Calculated properties

At the HSEsol level, Co3 Mo3 Nb1 (P-6m2) (-2.25% uniaxial strain along [11-20]) shows a calculated band gap of 0.00 eV. According to r²SCAN+D3(BJ), S8 Ta2 Ti1 V1 (P2/m) (on the lattice of HfTa2VS8) has a net spin moment of 0.17 Bohr magnetons per atom. According to DFT (PBEsol), Co1 Fe1 Pt2 (Imm2) has an atomic orbital magnetic moment (most magnetic element) of 0.032 Bohr magnetons. According to DFT (PBEsol), Ni3Ir2PtCu9 (Cm) has a net spin moment of 0.11 Bohr magnetons per atom. At the MS2 level, CdSiF6 (R-3) shows a formation energy of -2.77 eV/atom. At the optB88-vdW+U level, T′-phase lanthanum copper oxide (+0.8% biaxial strain in the (100) plane) shows a calculated band gap of 0.00 eV. According to SevenNet-l3i5 (machine-learned potential), I1 Li1 O2 Sr2 (R-3m) has a bulk elastic modulus of 43 GPa. At the TM level, Ag1 Cl6 Fr1 K1 La1 (F-43m) shows a R at 589 nm of 9.259 %, a real refractive index (589 nm) of 1.875, a k at 589 nm of 0.000, a real refractive index (193 nm) of 1.923 and a k at 193 nm of 1.143. According to hybrid DFT (HSE06), O12 Sc6 Te1 (R-3) (at 8 GPa) has a volumetric change of -4.029 %. At the DFT (PBEsol) level, Ag4CuIn3 (P3m1) (+1.6% biaxial strain in the (11-20) plane) shows a volume of 18.6 Å³ per atom. At the DFT (PBEsol) level, Mg3 Mn1 O4 (Cmmm) shows a formation energy of -2.36 eV/atom. At the OFR2 level, Ag2 Pd1 Se2 (Cmc2<sub>1</sub>) shows a volume of 19.8 Å³ per atom. According to hybrid DFT (HSE06), Mo5 Ru1 (C2/m) (remark: doubtful: it includes the strain energy of another functional's geometry) has a formation energy of 0.31 eV/atom. According to GW (G0W0 from r²SCAN), Cs3SF (Pm-3m) (remark: doubtful: the result may have an error that comes from the set-up or the analysis) has an energy at which optical absorption first reaches 10 per micrometre of 4.299 eV, a R at 589 nm of 8.898 %, a real refractive index (589 nm) of 1.850, a real refractive index (193 nm) of 1.098 and a k at 193 nm of 0.605. According to HSE06+D3, Ne (Im-3m) (+3% biaxial strain in the (001) plane) (remark: doubtful: two programs disagree under rVV10) has a volume of 18.1 Å³ per atom. According to r²SCAN+D3(BJ), I2 Sr2 Te1 (R-3m) has a bulk elastic modulus of 16 GPa.